DFT results

Task: estimate the r²SCAN result for a neutral vacancy on the Hf sublattice in HfNiAl [P-62m, no. 189] (27-atom cell).
Answer: average outward displacement of the defect's nearest neighbors -0.062 angstrom and max. displacement of host atoms 0.461 angstrom

Q: What does r²SCAN give for a neutral Mn vacancy in Hf3MnIr2 [P4/mmm] (24-atom cell)?
A: The average outward displacement of the defect's nearest neighbors is -0.028 angstrom and the max. displacement of host atoms is 0.071 angstrom.

Q: What does r²SCAN give for a neutral vacancy on the Pt sublattice in Mo2CrPtN [P4/mmm, no. 123] (30-atom cell) (remark: doubtful)?
A: The average outward displacement of the defect's nearest neighbors is -0.141 angstrom and the max. displacement of host atoms is 0.825 angstrom.

Task: estimate the r²SCAN result for neutral antisite Ga on the Fe sublattice (next to 6 Co and 2 Fe) in Fe3Co3Ga2 [Pmmm, no. 47] (32-atom cell).
Answer: average outward displacement of the defect's nearest neighbors 0.022 angstrom and max. displacement of host atoms 0.044 angstrom

Q: What does rVV10 give for a neutral vacancy on the Br sublattice (site 3 of 8) in Ca2HfThBr12 [Pmm2, no. 25] (32-atom cell)?
A: The average outward displacement of the defect's nearest neighbors is 0.168 angstrom and the max. displacement of host atoms is 0.219 angstrom.

Task: estimate the r²SCAN result for a neutral vacancy on the Mg sublattice (site 3 of 3) in Mg5Pt6Ni [Immm, no. 71] (36-atom cell).
Answer: average outward displacement of the defect's nearest neighbors -0.039 angstrom and max. displacement of host atoms 0.174 angstrom

Q: What does r²SCAN give for neutral antisite Si on the Co sublattice in Co3Al3Si [R-3m, no. 166] (28-atom cell)?
A: The average outward displacement of the defect's nearest neighbors is 0.079 angstrom and the max. displacement of host atoms is 0.151 angstrom.

Task: estimate the r²SCAN result for a neutral vacancy on the Fe sublattice in SrRuFeGe2 [I-4m2, no. 119] (25-atom cell).
Answer: average outward displacement of the defect's nearest neighbors -0.269 angstrom and max. displacement of host atoms 0.330 angstrom

Q: What does r²SCAN give for neutral antisite Au on the Cu sublattice (next to 12 Cu) in AuCu7 [Fm-3m, no. 225] (32-atom cell)?
A: The average outward displacement of the defect's nearest neighbors is 0.063 angstrom and the max. displacement of host atoms is 0.063 angstrom.

Q: What does r²SCAN give for a neutral La vacancy in LaRh2GaGe [I4mm] (25-atom cell)?
A: The average outward displacement of the defect's nearest neighbors is 0.000 angstrom and the max. displacement of host atoms is 0.061 angstrom.

Q: What does r²SCAN give for a neutral vacancy on the As sublattice (next to 4 In) in In5Ga3As8 [P3m1, no. 156] (32-atom cell)?
A: The average outward displacement of the defect's nearest neighbors is -0.257 angstrom and the max. displacement of host atoms is 0.480 angstrom.

Q: What does r²SCAN give for a neutral vacancy on the Tl sublattice in Li2ThTl2S4 [C2/m, no. 12] (36-atom cell)?
A: The average outward displacement of the defect's nearest neighbors is 0.009 angstrom and the max. displacement of host atoms is 0.212 angstrom.

Task: estimate the HSE06 result for a neutral vacancy on the O sublattice (4-fold site) in Mg2V2O7 [C2/m, no. 12] (33-atom cell).
Answer: average outward displacement of the defect's nearest neighbors 0.270 angstrom and max. displacement of host atoms 0.586 angstrom

Q: What does rVV10 give for a neutral vacancy on the Cl sublattice (2-fold site) in FeCl4 [Cmmm, no. 65] (40-atom cell)?
A: The average outward displacement of the defect's nearest neighbors is 0.155 angstrom and the max. displacement of host atoms is 0.219 angstrom.

Task: estimate the r²SCAN result for a neutral vacancy on the Sr sublattice in Rb2SrCaAs2 [P-4m2, no. 115] (24-atom cell).
Answer: average outward displacement of the defect's nearest neighbors 0.053 angstrom and max. displacement of host atoms 0.244 angstrom

Q: What does r²SCAN give for neutral antisite Ni on the Ti sublattice (15-fold site) in Ti10NiSnSb4 [C2, no. 5] (32-atom cell)?
A: The average outward displacement of the defect's nearest neighbors is -0.007 angstrom and the max. displacement of host atoms is 0.152 angstrom.

Q: What does r²SCAN give for a neutral vacancy on the Mg sublattice in MgZnO2 [Pmc21, no. 26] (32-atom cell)?
A: The average outward displacement of the defect's nearest neighbors is 0.252 angstrom and the max. displacement of host atoms is 0.464 angstrom.

Q: What does r²SCAN give for neutral antisite Cu on the Mg sublattice (4-fold site) in Mg2Co3CuO8 [R3m, no. 160] (28-atom cell)?
A: The average outward displacement of the defect's nearest neighbors is 0.000 angstrom and the max. displacement of host atoms is 0.025 angstrom.

Task: estimate the r²SCAN+D3(BJ) result for a neutral Se vacancy (site 1 of 9) in Hf3Ti2Se9Te [P3m1] (45-atom cell).
Answer: average outward displacement of the defect's nearest neighbors 0.301 angstrom and max. displacement of host atoms 0.324 angstrom

Task: estimate the r²SCAN result for a neutral Se vacancy (site 3 of 3) in Cd4Se3Te [Pm] (32-atom cell).
Answer: average outward displacement of the defect's nearest neighbors -0.140 angstrom and max. displacement of host atoms 0.935 angstrom

Task: estimate the r²SCAN result for a neutral S vacancy (next to 1 Hf and 2 Re) in HfRe3S4Te4 [R3m] (24-atom cell).
Answer: average outward displacement of the defect's nearest neighbors -0.074 angstrom and max. displacement of host atoms 0.168 angstrom

Task: estimate the r²SCAN result for a neutral Ga vacancy (site 3 of 4) in InGa4AlSb6 [Pm] (24-atom cell).
Answer: average outward displacement of the defect's nearest neighbors -0.180 angstrom and max. displacement of host atoms 0.264 angstrom

Task: estimate the r²SCAN result for a neutral Al-on-As antisite (site 4 of 6) in Al4As3Sb [P3m1] (64-atom cell).
Answer: average outward displacement of the defect's nearest neighbors 0.096 angstrom and max. displacement of host atoms 0.117 angstrom

Q: What does r²SCAN give for a neutral vacancy on the Ta sublattice in FrRb2TaTe4 [I-42m, no. 121] (32-atom cell)?
A: The average outward displacement of the defect's nearest neighbors is -0.606 angstrom and the max. displacement of host atoms is 0.809 angstrom.